According to LAK, Cu$_{20}$Fe$_2$O$_{13}$ in C2, #5 has a theoretical band gap in LAK of 0.82 eV.